Computed values

compound & space group & case & functional & result \\
\hline
NiGa$_5$ & I4/mcm, No. 140 & copper atom occupying a nickel lattice site (CuNi), on 1 of 4 sublattice sites & r²SCAN & substitution energy 1.01 eV \\
Fe$_3$Co$_2$Pd & P4/mmm, No. 123 & - & MACE-MPA-0 (machine-learned potential) & bulk modulus 180 GPa \\
CaZn$_2$Al$_2$(110) surface & P4/nmm, No. 129 & t$_{film}$ = 6.2 Å & PET-OMat-S (machine-learned potential) & surface energy 0.87 J/m2 \\
LaRhAl$_5$ & P4/mmm, No. 123 & - & r2SCAN+SOC & density of states within about 0.4 eV of the Fermi level 0.270 states/eV per atom \\